AgHf2S4 (Fd-3m)
functional: DFT (r2SCAN)
main component V$_{zz}$ of the EFG tensor at Ag: 0.00 ×10²¹ V/m²
main component V$_{zz}$ of the EFG tensor at Hf: 0.67 ×10²¹ V/m²
asymmetry parameter η of the Hf EFG tensor: 0.00
size of the Hf NMR quadrupolar coupling C$_Q$: 54.9 MHz
highest zero-field quadrupole resonance frequency of the Hf nuclei: 11.8 MHz
main component V$_{zz}$ of the EFG tensor at S: 1.70 ×10²¹ V/m²